Computed values

Calculations on Mg3Hg3Se4Te2 (P3m1) with AM05 yield an enthalpy of formation of -0.67 eV per atom.
Calculations on 1T-HfSe2 (+4.5% uniaxial strain along [1-100]) with r²SCAN+D3(BJ) yield an electron effective mass of 0.48 m_e.
Calculations on SnPtSe4 (#12) with HSE06 yield an onset energy of strong light absorption (abs. coeff. 10/μm) of 1.829 eV, a reflectance at 589 nm of 44.41 %, a refractive index at 589 nm of 4.651, an extinction coefficient k at 589 nm of 1.238, a refractive index at 193 nm of 2.134 and an extinction coefficient k at 193 nm of 2.094.
Calculations on LaSeI (Pnma) with MN12-SX yield a calculated minimum direct band gap of 3.763 eV.